{"formula": "CaRh2GaSi", "sg": "I4mm", "xc": "HSE06", "remark": "without LO-TO splitting", "highest zone-center phonon frequency [cm⁻¹]": 374}